Calculations on I_Si in Ti₅Si₃(0001) (Si/Ti-terminated, site depth 2.6 Å) with rev-vdW-DF2 yield a height of I above the clean surface's top atoms of -2.54 Å, a displacement of I from the lattice site of 0.06 Å, a distance from I to the nearest Ti of 2.68 Å, a distance from I to the nearest Si of 3.11 Å, a Bader charge of I of -1.19 e and a largest displacement of a host atom of 0.15 Å.